FeCoB8 [No. 10] by DFT (r2SCAN) -> bulk modulus 271 GPa
Y2Sc2SnSiO [No. 129] by DFT (r2SCAN) -> bulk modulus 88 GPa
Y9ON6F5 [No. 8] by DFT (r2SCAN) -> bulk modulus 140 GPa
Ti8SnO [No. 20] by DFT (r2SCAN) -> bulk modulus 121 GPa
La2RuVO6 [P21/c] by DFT (r2SCAN) -> bulk modulus 193 GPa
Ni2SnI6 [R3m] by r²SCAN+rVV10 -> bulk modulus 19 GPa
GaAs [No. 58] by DFT (r2SCAN) -> bulk modulus 69 GPa; vs expt.: GaAs (F-43m): bulk modulus = 74.7 GPa
NdBeB2ON3 [No. 159] by DFT (r2SCAN) -> bulk modulus 210 GPa
Ba16Cu7ThHfTe7O48 [No. 123] by r²SCAN+U -> bulk modulus 123 GPa
CsErS2 [No. 166] by DFT (r2SCAN) -> bulk modulus 47 GPa
In [No. 64] by r²SCAN+rVV10 -> bulk modulus 43 GPa; vs expt.: In (I4/mmm): bulk modulus = 42 GPa
NiIn8Te6 [Fm-3m] by DFT (r2SCAN) -> bulk modulus 37 GPa
YAl3I12 [No. 161] by r²SCAN+rVV10 -> bulk modulus 13 GPa
CsSi2BO6 [I41/acd] by DFT (r2SCAN) -> bulk modulus 94 GPa
ZrN [No. 194] by DFT (LDA) -> bulk modulus 281 GPa; vs expt.: ZrN (Fm-3m): bulk modulus = 248 GPa
Zr3Ir2C2 [No. 166] by DFT (r2SCAN) -> bulk modulus 211 GPa